formula & space group & system & method & remark & formation enthalpy [eV] \\
\hline
Ca6O4SeS & P-3m1, #164 & neutral Vac_O (site 2 of 2), 36-atom cell, from the pure elements & DFT-PBEsol & - & 6.4 \\
AlIn4P5 & Cm, #8 & neutral Vac_P (site 1 of 5), 30-atom cell, from the pure elements & DFT-PBEsol & - & 2.4 \\
GeSe2 & I-42d & neutral O interstitial, 24-atom cell, Ge-rich & MACE-MPA-0 (machine-learned potential) & - & -0.9 \\
WO3 (tungsten(VI) oxide) & P4/mmm, #123 & neutral W_i, under -1% of biaxial strain in the (001) plane, 32-atom cell, W-rich & DFT-PBEsol & doubtful & 3.2 \\
Ga3AsSb2 & P3m1, #156 & neutral Vac_As, 24-atom cell, from the pure elements & DFT-PBE & - & 2.4 \\
Sn3Ge4Si3 & Cm, #8 & neutral Ge_Si (next to 1 Ge and 3 Si), 30-atom cell, from the pure elements & DFT-r2SCAN & - & -0.1 \\
half-Heusler lanthanum platinum bismuthide & - & neutral Bi_i, 24-atom cell, from the pure elements & PET-OMat-S (machine-learned potential) & - & 2.7 \\
Sn3TiS7Se & Cm, #8 & neutral S_i, 24-atom cell, from the pure elements & PET-OMAD-S+D3(BJ) (machine-learned potential) & - & 0.4 \\
HfZrO4 (HZO) & I41/a, #88 & neutral Vac_Zr, 24-atom cell, from the pure elements & BLYP & doubtful: it includes the strain energy of another functional's geometry & 15.8 \\
ZrHf2SeS5 & - & neutral Hf_Zr in a sheet, 36-atom cell, from the pure elements & r2SCAN+D3(BJ)+SOC & doubtful: it includes the strain energy of another functional's geometry & 0.0 \\
Li2CaSiO4 (lithium calcium silicate) & I-42m, #121 & neutral Vac_Ca, 32-atom cell, from the pure elements & DFT (LDA) & doubtful: it includes the strain energy of another functional's geometry & 9.9 \\
Ru3ThB2 & P6/mmm, #191 & neutral Vac_Th, 36-atom cell, from the pure elements & DFT-r2SCAN & - & 3.1 \\
VHfO4 & Cmmm, #65 & neutral Hf_V, 24-atom cell, from the pure elements & DFT-PBEsol & doubtful & -3.7 \\
Sc2Ge2Te5 & P-3m1, #164 & neutral Ge_i, 36-atom cell, from the pure elements & SevenNet-l3i5 (machine-learned potential) & doubtful: it includes the strain energy of another functional's geometry & 0.4 \\
MoS2 (molybdenum disulphide) & - & neutral Vac_S in a sheet, under +1.2% of biaxial strain in its plane, 36-atom cell, S-rich & DFT-PBEsol & - & 3.1 \\
Cd3SSeTe & P3m1, #156 & neutral Ar_i, 24-atom cell, from the pure elements & PBEsol+D3(BJ) & doubtful: it includes the strain energy of another functional's geometry & 1.8 \\
AlInMgO4 & Imma, #74 & neutral Vac_O (next to 2 Al, 1 In and 1 Mg), 28-atom cell, from the pure elements & MACE-MPA-0 (machine-learned potential) & - & 5.4 \\
In5Ta6 & P63/mmc, #194 & neutral Vac_In (next to 2 In and 6 Ta), 44-atom cell, Ta-rich & DFT-r2SCAN & doubtful: it includes the strain energy of another functional's geometry & 2.3 \\
MgCdZnO3 & P21 & neutral Mg vacancy, 24-atom cell, from the pure elements & DFT-PBEsol & - & 8.3 \\
B2 ruthenium monosilicide & - & neutral H_i, 32-atom cell, Si-rich & DFT-r2SCAN & doubtful: it includes the strain energy of another functional's geometry & 1.8 \\
Zn4HgS3Se2 & Cm, #8 & neutral Hg_Zn (site 4 of 4), 30-atom cell, from the pure elements & PET-OMat-S+D3(BJ) (machine-learned potential) & - & 1.4 \\
HgCd5Se5Te & P3m1, #156 & neutral Vac_Cd (site 1 of 5), 36-atom cell, from the pure elements & DFT-PBEsol & - & 2.1 \\
SnS2 (tin disulfide) & Fd-3m, #227 & neutral Vac_S, 24-atom cell, S-rich & RPBE & doubtful: it includes the strain energy of another functional's geometry & 1.1 \\
W4S5Se3 & P1, #1 & neutral Vac_W (site 1 of 4), 24-atom cell, from the pure elements & r2SCAN+rVV10 & doubtful: it includes the strain energy of another functional's geometry & 5.3 \\